Computed values

Mg2ScSn (P4/mmm), at 4 GPa; LDA; cell volume per atom 19.6 Å^3/atom
Ti2VMoN2 (Imm2); HISS+SOC; electronic density of states near the Fermi level (within about 0.2 eV) 0.394 states/eV per atom
SrCa$_{2}$Te$_{3}$ (P$\bar{3}$m1); LDA; hole effective mass (harmonic mean over directions) 0.299 m₀; modulus of rigidity (Hill average) 26.04 GPa; aggregate Young's modulus Y (VRH) 64.99 GPa; elastic stiffness constant C$_{11}$ 75.39 GPa; elastic stiffness constant C$_{12}$ 22.30 GPa
MgZn$_{2}$O$_{3}$ (I$\bar{4}$m2), -1.5% biaxial strain in the (110) plane; r²SCAN; E(ε) − E(0) 1.916 meV atom⁻¹; avg. in-plane stress (+ = tension) -1.707 GPa
CaHfSe$_{3}$ (P$\bar{1}$); DD-r2SCANH; calculated direct band gap 1.294 eV
ordered AlP$_{0.4}$As$_{0.6}$ (I$\bar{4}$m2); r2SCAN-L; cell volume per atom 21.8 Å^3/atom
Rb2HgGeSe4 (I-42m), -1.5% biaxial strain in the (100) plane; PBEsol (remark: without LO-TO splitting); top zone-centre optical mode 265 cm^-1
KIn$_{2}$Br$_{3}$ (Immm); LDA; cell volume per atom 32.8 Å^3/atom